DFT results

compound, symmetry, theory, lowest optical-branch frequency at the BZ center (negative for an imaginary mode) [cm^-1]
SrPd2CdAl, #119, PBEsol, 77.41
SrMnTeO6, #149, r2SCAN, 127.1